Q: What does DFT-PBEsol give for a neutral interstitial H atom in Cu3Al (space group P63/mmc, hexagonal) (24-atom cell)?
A: The electronic DOS in a window of about ±0.4 eV centered on the Fermi energy is 0.288 states/eV per atom.

Task: estimate the DFT (r2SCAN) result for NbWIr6 (space group P-6m2).
Answer: electronic DOS in a window of about ±0.4 eV centered on the Fermi energy 0.446 states/eV per atom

Task: estimate the DFT-PBEsol result for a neutral Ta vacancy in Hf3Ta2Ge3 (space group P63/mcm, hexagonal) (32-atom cell).
Answer: electronic DOS in a window of about ±0.4 eV centered on the Fermi energy 0.522 states/eV per atom

Q: What does optB88-vdW give for NiCuAl3 (space group P3m1, trigonal)?
A: The electronic DOS in a window of about ±0.4 eV centered on the Fermi energy is 0.204 states/eV per atom.

Q: What does DFT-PBEsol give for PdAl3 (space group Pnma, orthorhombic)?
A: The electronic DOS in a window of about ±0.4 eV centered on the Fermi energy is 0.279 states/eV per atom.

Q: What does DFT-PBEsol give for NdPdSb2 (space group P4/nmm, tetragonal)?
A: The electronic DOS in a window of about ±0.4 eV centered on the Fermi energy is 1.902 states/eV per atom, the spin polarization around the Fermi energy is 67.85 % and the maximum site-projected spin moment is 3.265 μB.

Task: estimate the r²SCAN+D3(BJ) result for TiSnTaSe6 (space group P3m1).
Answer: electronic DOS in a window of about ±0.4 eV centered on the Fermi energy 0.304 states/eV per atom

Task: estimate the hybrid DFT (HSE06) result for Sn3Te (space group P4/mmm, tetragonal).
Answer: electronic DOS in a window of about ±0.4 eV centered on the Fermi energy 0.371 states/eV per atom

Q: What does DFT-PBEsol give for La2Pt2GaGe5 (space group Amm2, orthorhombic)?
A: The electronic DOS in a window of about ±0.4 eV centered on the Fermi energy is 0.323 states/eV per atom and the excess enthalpy over a mechanical mixture of I4mm LaPtGa3 and I4mm LaPtGe3 is -8.446 meV per atom.

Task: estimate the optB88-vdW result for Ta incorporated on the In sublattice in damiaoite (PtIn2) (1 in 16).
Answer: electronic DOS in a window of about ±0.4 eV centered on the Fermi energy 0.478 states/eV per atom

Task: estimate the hybrid DFT (HSE06) result for Nb2Mo2S3Se5 (space group P3m1).
Answer: electronic DOS in a window of about ±0.4 eV centered on the Fermi energy 0.353 states/eV per atom

Task: estimate the DFT (r2SCAN) result for a neutral Ga vacancy in PtAuGa2 (space group P-3m1, trigonal) (36-atom cell).
Answer: electronic DOS in a window of about ±0.4 eV centered on the Fermi energy 0.325 states/eV per atom